Calculated properties

Crystal, Method, Remark, Result
F diffusion along the Σ9 (221)[1-10] symmetric tilt grain boundary in fcc Ir, RPBE, the same calculation in r2SCAN missed its lab check, "Q = E_f + E_m along [1-10] (E_f = 0 if no defect must form) 1.31 eV; Q = E_f + E_m along [11-4] (E_f = 0 if no defect must form) 3.16 eV; activation energy in the easiest direction minus the bulk value -1.49 eV; Q_gb,min − Q_bulk + E_seg -3.15 eV"
S diffusion along the (10-13)[1-210] symmetric tilt grain boundary in hcp Ru, PBEsol, the same calculation in r2SCAN missed its lab check, "Q = E_f + E_m along [1-210] (E_f = 0 if no defect must form) 2.19 eV; Q = E_f + E_m along [30-3-2] (E_f = 0 if no defect must form) 3.74 eV; activation energy in the easiest direction minus the bulk value -1.04 eV; Q_gb,min − Q_bulk + E_seg -2.40 eV"